Simulation summary

Calculations on the ligand transfer Cl* + HI → I* + HCl, which hands I to a top Hf atom (originally bonded to 4 O and 3 Cl) on chlorinated monoclinic HfO2(-111), with 9.2 Cl per nm² (1.31 nm² cell) with r2SCAN+rVV10 (remark: this method missed its lab check on barriers; a lower path may exist; includes the strain of a crowded layer; the product has a lower form; the saddle may be that of another motion) yield an overall energy barrier, desorption included (largest energy rise from any state to any later state) of 1.95 eV. Calculations on outward migration of atomic oxygen at the silicon-terminated (011) surface of IrSi (axes b < a < c, outward move of the weakest-bound O from an adlayer of 10.2 atoms/nm² (8 per cell), from its most stable site no more than 2.15 Å below the surface to the most stable surface site, other O atoms left on the surface) with RPBE on rescaled rev-vdW-DF2 geometries (remark: not checked against measurements; the layer reconstructs the surface, and other reconstructions may be lower; a whole plane shifted sideways, so it may depend on the slab's size; the highest saddle may be that of a move along the surface; the saddle leads to a state with a displaced host atom) yield an overall activation energy (no ZPE) of 1.48 eV. Calculations on hydrogen diffusion toward the stepped Rh(211) surface from below (weakest-bound H_ads of 7 per cell (9.9 atoms nm⁻²), starting 2.15–4.3 Å below the surface and ending in the first 2.15 Å below it, both at minimum-energy sites, coadsorbates staying on the surface) with r2SCAN+rVV10 on rescaled rev-vdW-DF2 geometries (remark: not checked against measurements; the slab may have a lower magnetic state) yield an overall activation energy (no ZPE) of 0.36 eV. With HSE06-D3(BJ)//r2SCAN+rVV10, we obtain for the ligand transfer F* + BBr3 → Br* + BFBr2, which hands Br to a top Al atom (originally bonded to 6 F) on α-AlF3(01-12) at its sixfold site (1.92 nm² cell) (remark: r2SCAN+rVV10 missed its lab check on barriers; a more strongly bound state lies off this path) an overall energy barrier, desorption included (largest energy rise from any state to any later state) of 1.00 eV. Calculations on the reaction O-Ta(OEt)4* + H2O → O-Ta(OH)(OEt)3* + EtOH (co-reactant's ligand exchange; following O-H* + Ta(OEt)5 → O-Ta(OEt)4* + EtOH; the grafted Ta is bonded to one O and one OH of the surface) on hydroxylated α-cristobalite SiO<sub>2</sub>(101) (single silanols, 4.9 OH/nm²) (1.63 nm² surface cell) with r2SCAN+rVV10 (remark: this method missed its lab check on barriers; the path ends above the lowest product, and the step's own rise may be far lower) yield an overall activation energy (maximum energy increase from any state to any later state, including desorption) of 1.57 eV. Calculations on migration of atomic oxygen into the Ru(10-15) stepped surface (initial state: most stable subsurface site down to 2.15 Å, final state: most stable site 2.15–4.3 Å deep, moving atom: the most weakly adsorbed of 15 O per cell (14.8 nm⁻²), others remain adsorbed) with RPBE on rescaled rev-vdW-DF2 geometries (remark: not checked against measurements) yield an overall activation energy (no ZPE) of 2.42 eV. Calculations on inward transport of atomic boron at the ZrSi<sub>2</sub> (021) facet terminated by silicon (axes c < a < b, 1.6 B atoms/nm², from its most stable site up to 2.58 Å deep to that 2.58 to 5.16 Å deep) with BEEF-vdW on rescaled rev-vdW-DF2 geometries (remark: not checked against measurements; metastable, as a structure with a displaced host atom lies lower; the saddle leads to a state with a displaced host atom) yield an overall activation energy (no ZPE) of 1.32 eV. With rev-vdW-DF2//r2SCAN+rVV10, we obtain for the reaction Cl(g) + H* → HCl(g) (abstraction by a radical) at a surface Si atom on H-covered 3C-SiC(001)-2×1 (1.52 nm² cell) (remark: r2SCAN+rVV10 missed its lab check on barriers; no saddle was found; the barrier from the intact adsorbed state is unknown; the path is probably at a poor site) an overall activation energy, largest rise from any state to a later one, with desorption included of 0.26 eV.